Simulation summary

Within hybrid DFT (HSE06), a Pb substitutional on Sn (Pb_Sn) in zinc gallium tin nitride (ZnGa₂SnN₄) (Pmm2) (substitution level 1/4) (remark: doubtful: it includes the strain energy of another functional's geometry) is found to have a substitution energy of 2.07 eV.
An Al substitutional on Mg (Al_Mg) (next to 6 Ga and 6 Mg) in Mg₂Ga intermetallic (P6̄2m) (substitution level 1/24) was studied in DFT-PBEsol, where its substitution energy equals 0.24 eV.
Fe substituting for Cu (14-fold site) in WRuCu2Al6 (C2) (1 in 6) was studied in DFT-PBEsol, where its substitution energy equals -0.21 eV.
Ca substituting for W in triclinic CuWO4 (P-1) (1 in 4) was studied in AM05 (remark: not the ground state; doubtful: it includes the strain energy of another functional's geometry), where its substitution energy equals 4.77 eV.
Within DFT-PBEsol, a S substitutional on As (S_As) (site 2 of 2) in In₈N₃As₅ (I4̄m2) (substitution level 1/10) is found to have a substitution energy of -1.45 eV.
A Se substitutional on Te (Se_Te) in Sc₃As₂Te (P6₃/mmc) (substitution level 1/8) was studied in DFT-PBEsol, where its substitution energy equals -0.70 eV.
Within hybrid DFT (HSE06), a Pr substitutional on La (Pr_La) in lanthanum gold sulfide (LaAuS₂) (C2/m) (substitution level 1/9) (remark: doubtful: it includes the strain energy of another functional's geometry) is found to have a substitution energy of 0.41 eV.
Within hybrid DFT (HSE06), Mn substituting for Sc in Sc2RuBi (P4/mmm) (1 in 16) (remark: doubtful: it includes the strain energy of another functional's geometry) is found to have a substitution energy of 1.09 eV.